| Formula | Symmetry | Case | Method | Remark | Result |
|---|---|---|---|---|---|
| CaAu2Ge2 | I4/mmm | - | DFT (PBEsol) | - | formation energy from the elements -0.48 eV atom⁻¹ |
| Ruddlesden–Popper Ti3Sr4O10 | - | - | AM05 | - | calculated E_g^dir 2.133 eV |
| WO2 | Fm-3m | -1% biaxial strain in the (001) plane | DFT (PBEsol) | - | ab-plane ρ × λ 6.412 10⁻¹⁶ Ω m²; ρ_0 × λ (∥ c) 6.625 10⁻¹⁶ Ω m²; E_strained − E_unstrained -0.179 meV/atom; mean in-plane stress (negative in compression) 0.068 GPa |
| ordered Sn0.75Si0.25O2 | Immm, orthorhombic | - | rigid-ion Morse (force field) | - | G_Hill 114.5 GPa; Hill Young's modulus E_H 294.0 GPa; Poisson's ratio (Voigt–Reuss–Hill average) 0.283; longitudinal acoustic velocity (polycrystalline average) 7.688 km s⁻¹; polycrystalline transverse sound velocity 4.227 km s⁻¹; elastic Debye temperature θ_D 629.7 K |
| antiperovskite AlTi3C | - | uniaxially strained by +2.25% along [110], zero transverse strain | hybrid DFT (HSE06) | without LO-TO splitting | highest Γ-point phonon frequency 714 1/cm |
| HfZnCu2Se4 | I-42m, tetragonal | - | MACE-MPA-0 (machine-learned potential) | - | G_Hill 14.75 GPa; Hill Young's modulus E_H 40.86 GPa; elastic constant C11 73.36 GPa; elastic constant C12 53.27 GPa; elastic constant C13 51.09 GPa; elastic constant C33 74.67 GPa |
| ordered SiSe1.5S0.5 | C2, monoclinic | - | PET-OMAD-S+D3(BJ) (machine-learned potential) | doubtful: it relaxed to a cell whose proportions differ from the given one's by over 8% | mean atomic volume 22.5 Å3/atom |
| Zr2Fe2Sn | Cmmm | - | DFT (PBEsol) | - | ρ 7.927 g/cm^3; mean nearest-neighbor separation 2.484 Å; a-axis length 3.568 Å; lattice parameter b 13.14 Å; c-axis lattice parameter 3.688 Å; ⟨d⟩ from the Fe site to its 9 NNs 2.600 Å |
| TiSSe | R-3m, rhombohedral | - | r2SCAN+D3(BJ) | - | mean atomic volume 20.7 Å3/atom |
| Hf2CN4 | P-3m1, trigonal | +2% uniaxial strain parallel to [0001] | DFT-LDA | - | mean atomic volume 11.9 Å3/atom |
| Er2SbO2 | I4/mmm | - | DFT (r2SCAN) | - | magnetization M 1.18 μ_B/atom |
| BaPtGa3 | I4mm | - | DFT (PBEsol) | - | elastic constant C33 116.6 GPa; elastic constant C44 37.47 GPa; Poisson's ratio (Voigt–Reuss–Hill average) 0.312; longitudinal acoustic velocity (polycrystalline average) 3.665 km s⁻¹; polycrystalline transverse sound velocity 1.916 km s⁻¹; elastic Debye temperature θ_D 230.3 K |